Computed values

1. 2×1-reconstructed Si(001), otherwise Cl-terminated, reaction AsH3(g) → AsH2* + H* (dissociative adsorption) at the two atoms of one dimer (bare Si and bare Si), 2.36 nm² cell: transition-state theory on HSE06-D3(BJ)//r2SCAN+rVV10 with a ωB97M-V cluster correction (remark: r2SCAN+rVV10 missed its lab check on barriers) log10 of the reaction rate per free site in s⁻¹ from the gas at 1 Torr and 600 °C 4.5, log10 of the reaction rate per free site in s⁻¹ from the gas at 1 Torr and 800 °C 4.2, log10 of the reaction rate per free site in s⁻¹ from the gas at 1 Torr and 1000 °C 4.0, log10 of the surface reaction rate constant in s⁻¹, starting from the adsorbed state, at 400 °C 7.0, log10 of the surface reaction rate constant in s⁻¹, starting from the adsorbed state, at 600 °C 8.3, log10 of the surface reaction rate constant in s⁻¹, starting from the adsorbed state, at 800 °C 9.1
2. α-cristobalite SiO₂(101) surface with 4.9 single silanols/nm², etch step (*O)3SiF + HBr(g) → (*O)2SiBrF + *OH (HBr breaking the Si-O back bond), 1.63 nm² cell: transition-state theory on HSE06-D3(BJ)//r2SCAN+rVV10 (remark: r2SCAN+rVV10 missed its lab check on barriers) log10 of the reaction rate per free site in s⁻¹ from the gas phase at 1 Torr and 25 °C -16.9, log10 of the reaction rate per free site in s⁻¹ from the gas phase at 1 Torr and 250 °C -8.8, log10 of the reaction rate per free site in s⁻¹ from the gas phase at 1 Torr and 600 °C -4.4, log10 k (k in s⁻¹, reaction from the adsorbed state, 25 °C) -12.4, log10 k (k in s⁻¹, reaction from the adsorbed state, 250 °C) -2.0, log10 k (k in s⁻¹, reaction from the adsorbed state, 600 °C) 3.6
3. Si₀.₅Ge₀.₅(100)-(2×1) with one Cl per dimer atom, etch step (*Ge)(*GeCl)(*Si)SiCl + Cl2(g) → (*Ge)(*Si)SiCl2 + *GeCl2 (Cl2 breaking the Si-Ge dimer bond), 1.22 nm² cell: transition-state theory on RPBE//r2SCAN+rVV10 (remark: r2SCAN+rVV10 missed its lab check on barriers; a lower path may exist; one random arrangement of the alloy) log10 of the reaction rate per free site (s⁻¹) from the gas at 1 Torr and 25 °C -31.1, log10 of the reaction rate per free site (s⁻¹) from the gas at 1 Torr and 250 °C -16.9, log10 of the reaction rate per free site (s⁻¹) from the gas at 1 Torr and 600 °C -9.1
4. Ge(111) with one Cl bonded to every outermost Ge atom, etch step (*Ge)3GeCl + HCl(g) → (*Ge)2GeCl2 + *GeH (HCl breaking the Ge-Ge back bond), 1.25 nm² cell: transition-state theory on r2SCAN+rVV10 (remark: this method missed its lab check on barriers) log10 of the reaction rate per free site (s⁻¹) from the gas at 1 Torr and 25 °C -37.1, log10 of the reaction rate per free site (s⁻¹) from the gas at 1 Torr and 250 °C -20.1, log10 of the reaction rate per free site (s⁻¹) from the gas at 1 Torr and 600 °C -11.0, log10 of the surface reaction rate constant in s⁻¹ at 25 °C, from the adsorbed state -30.8
5. amorphous InGaZnO4 with 6.9 OH per nm², reaction O-ZnEt* + H2O → O-Zn(OH)* + C2H6 (co-reactant's ligand exchange; following O-H* + ZnEt2 → O-ZnEt* + C2H6; the grafted Zn is bonded to two O of the surface), 1.16 nm² cell: transition-state theory on rev-vdW-DF2//r2SCAN+rVV10 (remark: r2SCAN+rVV10 missed its lab check on barriers; one patch of a glass that a learned potential made; the barrier may be largely the molecule's release from another site) log10 of the reaction rate per free site in s⁻¹ from the gas at 1 Torr and 100 °C -6.9, log10 of the reaction rate per free site in s⁻¹ from the gas at 1 Torr and 200 °C -5.4, log10 of the reaction rate per free site in s⁻¹ from the gas at 1 Torr and 300 °C -4.4, log10 of the reaction rate per free site in s⁻¹ from the gas at 1 Torr and 400 °C -3.7, log10 of the surface reaction rate constant in s⁻¹, starting from the adsorbed state, at 100 °C -5.8, log10 of the surface reaction rate constant in s⁻¹, starting from the adsorbed state, at 200 °C -2.1
6. adsorbate-free Si(001)-(2×1) with one Sn atom immediately below the reaction site, reaction SiH3CH3(g) → SiH2CH3* + H* (dissociative adsorption) at the two atoms of one dimer (bare Si and bare Si), 2.36 nm² cell: transition-state theory on r2SCAN+rVV10 (remark: this method missed its lab check on barriers) log10 of the reaction rate per free site in s⁻¹ from the gas at 1 Torr and 400 °C 3.7, log10 of the reaction rate per free site in s⁻¹ from the gas at 1 Torr and 600 °C 3.3, log10 of the reaction rate per free site in s⁻¹ from the gas at 1 Torr and 800 °C 3.1, log10 of the reaction rate per free site in s⁻¹ from the gas at 1 Torr and 1000 °C 3.0, log10 of the surface reaction rate constant in s⁻¹, starting from the adsorbed state, at 400 °C 10.2, log10 of the surface reaction rate constant in s⁻¹, starting from the adsorbed state, at 600 °C 10.7
7. otherwise hydrogen-terminated 4H-SiC(0001) surface with steps one bilayer high, reaction C2H2(g) → C2H2* (addition to dangling bonds; one C atom bonds to each site) at two neighbouring atoms of a step's edge (bare C and bare C), 2.62 nm² cell: transition-state theory on rev-vdW-DF2//r2SCAN+rVV10 (remark: r2SCAN+rVV10 missed its lab check on barriers; a spin crossing wasn't calculated) log10 of the reaction rate per free site in s⁻¹ from the gas at 1 Torr and 1100 °C 3.0, log10 of the reaction rate per free site in s⁻¹ from the gas at 1 Torr and 1350 °C 3.1, log10 of the reaction rate per free site in s⁻¹ from the gas at 1 Torr and 1600 °C 3.2
8. β-Si₃N₄(0001) surface with 6.0 NH₂/nm² and 6.0 NH/nm², reaction N-H* + SiHCl3 → N-SiCl3* + H2 (first ligand exchange), 1.50 nm² cell: transition-state theory on RPBE//r2SCAN+rVV10 (remark: r2SCAN+rVV10 missed its lab check on barriers) log10 of the reaction rate per free site (s⁻¹) from the gas phase at 1 Torr and 100 °C -23.4, log10 of the reaction rate per free site (s⁻¹) from the gas phase at 1 Torr and 200 °C -18.4, log10 of the reaction rate per free site (s⁻¹) from the gas phase at 1 Torr and 300 °C -15.1, log10 of the reaction rate per free site (s⁻¹) from the gas phase at 1 Torr and 400 °C -12.8
9. F-terminated m-ZrO₂(1̄11) (18.0 F nm⁻²), ligand transfer F* + AlCl(CH3)2 → CH3* + AlFCl(CH3), which hands CH3 to a top Zr atom (originally bonded to 5 F and 3 O), 1.33 nm² cell: transition-state theory on RPBE//r2SCAN+rVV10 (remark: r2SCAN+rVV10 missed its lab check on barriers; a higher saddle may lie on the way; a lower path may exist; the barrier may be largely the molecule's release from another site; the products lie above the transition state; the starting site has a lower form; the surface is metastable, as it has a lower form) log10 of the reaction rate per free site (s⁻¹) from the gas at 1 Torr and 250 °C -13.3, log10 of the reaction rate per free site (s⁻¹) from the gas at 1 Torr and 350 °C -11.3
10. InP(001)-2×2:H, reaction Ga(CH3)3(g) + H* → Ga(CH3)2* + CH4(g) (exchange with a surface group; the molecule's C atom bonds to the surface group's H atom, and the rest of the molecule stays on the surface) at a surface P atom, one H on each dimer, 1.39 nm² cell: transition-state theory on RPBE//r2SCAN+rVV10 (remark: not checked against measurements) log10 of the reaction rate per free site in s⁻¹ from the gas at 1 Torr and 400 °C -5.7, log10 of the reaction rate per free site in s⁻¹ from the gas at 1 Torr and 550 °C -4.5, log10 of the reaction rate per free site in s⁻¹ from the gas at 1 Torr and 700 °C -3.7
11. bare anatase TiO₂(101), etch step CHF3(g) → CHF2 (on 1 O and 1 Ti) + F (on 1 Ti) (CHF3 breaking its C-F bond), 1.16 nm² cell: transition-state theory on RPBE//r2SCAN+rVV10 (remark: not checked against measurements) log10 of the reaction rate per free site (s⁻¹) from the gas at 1 Torr and 25 °C -32.2, log10 of the reaction rate per free site (s⁻¹) from the gas at 1 Torr and 250 °C -17.7, log10 of the reaction rate per free site (s⁻¹) from the gas at 1 Torr and 600 °C -9.8